Computed values

| formula | space group | functional | result |
|---|---|---|---|
| Mg6ZnIn2 intermetallic | P-62m | DFT (r2SCAN) | mean Bader basin volume (Mg) 8.4 Å³; mean Bader basin volume (Zn) 45.5 Å³; mean Bader basin volume (In) 48.6 Å³ |
| Ba6RhCuAu2 intermetallic | R3 | DFT (r2SCAN) | mean Bader basin volume (Ba) 38.8 Å³; mean Bader basin volume (Rh) 44.1 Å³; mean Bader basin volume (Cu) 44.1 Å³; mean Bader basin volume (Au) 48.0 Å³ |
| Sr2Pt8P | Amm2 | DFT (r2SCAN) | mean Bader basin volume (Sr) 16.6 Å³; mean Bader basin volume (Pt) 19.8 Å³; mean Bader basin volume (P) 13.1 Å³ |
| yttrium iron nickel phosphide (YFeNiP2) | I-4m2 | DFT (r2SCAN) | mean Bader basin volume (Y) 13.9 Å³; mean Bader basin volume (Fe) 11.3 Å³; mean Bader basin volume (Ni) 11.6 Å³; mean Bader basin volume (P) 16.8 Å³ |
| strontium copper phosphide (SrCuP) | P63/mmc | DFT (r2SCAN) | mean Bader basin volume (Sr) 18.2 Å³; mean Bader basin volume (Cu) 17.0 Å³; mean Bader basin volume (P) 26.9 Å³ |
| Pd3InSn2 intermetallic | P21/m | DFT (r2SCAN) | mean Bader basin volume (Pd) 19.4 Å³; mean Bader basin volume (In) 20.1 Å³; mean Bader basin volume (Sn) 19.8 Å³ |
| Zr5Ru4Cu intermetallic | P4/mmm | DFT (r2SCAN) | mean Bader basin volume (Zr) 13.5 Å³; mean Bader basin volume (Ru) 21.8 Å³; mean Bader basin volume (Cu) 18.6 Å³ |
| Ba3La4Te8 | C2/m | r2SCAN+rVV10 | mean Bader basin volume (Ba) 27.9 Å³; mean Bader basin volume (La) 25.5 Å³; mean Bader basin volume (Te) 50.7 Å³ |
| hafnium zinc germanide (Hf2ZnGe2) | C2/m | DFT (r2SCAN) | mean Bader basin volume (Hf) 15.4 Å³; mean Bader basin volume (Zn) 14.7 Å³; mean Bader basin volume (Ge) 20.4 Å³ |
| tantalum selenide (TaSe2) | Fmm2 | r2SCAN+rVV10 | mean Bader basin volume (Ta) 13.9 Å³; mean Bader basin volume (Se) 27.0 Å³ |
| sodium scandium hafnium oxide (Na3Sc3HfO8) | R-3m | DFT (r2SCAN) | mean Bader basin volume (Na) 8.3 Å³; mean Bader basin volume (Sc) 8.5 Å³; mean Bader basin volume (Hf) 9.8 Å³; mean Bader basin volume (O) 16.1 Å³ |
| strontium palladium silicide (SrPd4Si4) | P42/nmc | DFT (r2SCAN) | mean Bader basin volume (Sr) 17.9 Å³; mean Bader basin volume (Pd) 19.0 Å³; mean Bader basin volume (Si) 14.5 Å³ |
| TiMnP | P-62m | DFT (r2SCAN) | mean Bader basin volume (Ti) 9.6 Å³; mean Bader basin volume (Mn) 11.6 Å³; mean Bader basin volume (P) 17.5 Å³ |
| BaGeO3 | P-1 | DFT (r2SCAN) | mean Bader basin volume (Ba) 26.2 Å³; mean Bader basin volume (Ge) 8.6 Å³; mean Bader basin volume (O) 18.5 Å³ |
| CaAuGa5 | P4/mmm | DFT (r2SCAN) | mean Bader basin volume (Ca) 12.8 Å³; mean Bader basin volume (Au) 24.1 Å³; mean Bader basin volume (Ga) 19.8 Å³ |
| Na4LiCl5 | C2/m | DFT (r2SCAN) | mean Bader basin volume (Na) 9.0 Å³; mean Bader basin volume (Li) 4.0 Å³; mean Bader basin volume (Cl) 34.0 Å³ |
| pure-silica zeolite A (SiO2) | - | DFT (r2SCAN) | mean Bader basin volume (Si) 2.7 Å³; mean Bader basin volume (O) 18.3 Å³ |
| Rb2RuBr2F4 | P-1 | DFT (r2SCAN) | mean Bader basin volume (Rb) 27.4 Å³; mean Bader basin volume (Ru) 11.6 Å³; mean Bader basin volume (Br) 37.7 Å³; mean Bader basin volume (F) 16.4 Å³ |
| magnesium nickel manganese oxide (Mg30NiMnO32) | P4/mmm | r2SCAN+U | mean Bader basin volume (Mg) 4.5 Å³; mean Bader basin volume (Ni) 8.7 Å³; mean Bader basin volume (Mn) 9.0 Å³; mean Bader basin volume (O) 14.0 Å³ |
| FeHBr4 | Cc | r2SCAN+U+rVV10 | mean Bader basin volume (Fe) 12.5 Å³; mean Bader basin volume (H) 3.7 Å³; mean Bader basin volume (Br) 38.7 Å³ |
| MnPd2Zn intermetallic | I4/mmm | DFT (r2SCAN) | mean Bader basin volume (Mn) 10.9 Å³; mean Bader basin volume (Pd) 17.3 Å³; mean Bader basin volume (Zn) 11.8 Å³ |
| C4H8BF4N5 | P-1 | r2SCAN+rVV10 | mean Bader basin volume (C) 6.1 Å³; mean Bader basin volume (H) 4.1 Å³; mean Bader basin volume (B) 1.0 Å³; mean Bader basin volume (N) 15.6 Å³; mean Bader basin volume (F) 15.8 Å³ |
| Cs2(UO2)2(SO4)3 | P-421m | DFT (r2SCAN) | mean Bader basin volume (Cs) 38.6 Å³; mean Bader basin volume (U) 14.6 Å³; mean Bader basin volume (S) 3.5 Å³; mean Bader basin volume (O) 16.5 Å³ |
| lithium thallium protactinium sulfide (Li3TlPa4S12) | Im-3 | DFT (r2SCAN) | mean Bader basin volume (Li) 4.4 Å³; mean Bader basin volume (Tl) 28.7 Å³; mean Bader basin volume (Pa) 18.8 Å³; mean Bader basin volume (S) 30.9 Å³ |